Calculated properties

With MS1, we obtain for In₅N₄P in R3m a density of states within about 0.2 eV of the Fermi level of 0.065 states/eV per atom.

With r2SCAN-L, we obtain for CrCo₂ in Cmcm (+2% (001) biaxial strain, out-of-plane dimension fixed) a density of states within about 0.2 eV of the Fermi level of 1.198 states/eV per atom.

Calculations on Ru₄Rh₃ in I4/mmm with PBEsol yield a density of states within about 0.2 eV of the Fermi level of 1.062 states/eV per atom.

With PBEsol, we obtain for Ba₄AsS₃ in Pm-3m (+3.6% (111) biaxial strain, out-of-plane dimension fixed) a density of states within about 0.2 eV of the Fermi level of 0.559 states/eV per atom, an energy relative to the unstrained cell of 22.91 meV/atom and a mean in-plane stress, positive in tension of 2.961 GPa.

With SG4, we obtain for Sc₅PSe₄ in I4/m a density of states within about 0.2 eV of the Fermi level of 0.502 states/eV per atom.

Calculations on V₃Al in Pm-3n (+0.5% (001) biaxial strain) with LDA (VWN) yield a density of states within about 0.2 eV of the Fermi level of 1.839 states/eV per atom.

Calculations on Hf₃Mn₂Pd in P4/mmm (+2% (110) biaxial strain, out-of-plane dimension fixed) with PBEsol yield a density of states within about 0.2 eV of the Fermi level of 0.629 states/eV per atom, an energy relative to the unstrained cell of 14.74 meV/atom and a mean in-plane stress, positive in tension of 7.098 GPa.

Calculations on SnS3 in P4/nmm with r2SCAN yield a density of states within about 0.2 eV of the Fermi level of 0.271 states/eV per atom, a shear modulus (Hill average) of 17.26 GPa, a Young's modulus (Hill average) of 45.58 GPa, an elastic constant C11 of 151.8 GPa, an elastic constant C12 of 74.55 GPa and an elastic constant C13 of 9.41 GPa.

With OFR2, we obtain for Cr in Im-3m (+0.5% biaxial strain in the (001) plane) a density of states within about 0.2 eV of the Fermi level of 0.658 states/eV per atom, a mean Fermi velocity of 5.407 10⁵ m/s, an energy relative to the unstrained cell of 0.998 meV/atom and a mean in-plane stress, positive in tension of 2.947 GPa.

Calculations on Lu₂Cr₂C₃ in C2/m (+1.6% (100) biaxial strain, out-of-plane dimension fixed) with PBEsol (remark: doubtful: the average over energy may be far from the value at the Fermi level itself, and can even change the other way) yield a density of states within about 0.2 eV of the Fermi level of 0.615 states/eV per atom.

Calculations on Cd2Pb in Fm-3m (on the lattice of Mg2Pb) with r2SCAN+D3(BJ) yield a density of states within about 0.2 eV of the Fermi level of 0.255 states/eV per atom and a mean Fermi velocity of 10.75 10⁵ m/s.

With r2SCAN, we obtain for NiGe in C2/m (+0.5% (001) biaxial strain) a density of states within about 0.2 eV of the Fermi level of 0.368 states/eV per atom, an energy relative to the unstrained cell of 0.529 meV/atom and a mean in-plane stress, positive in tension of 1.299 GPa.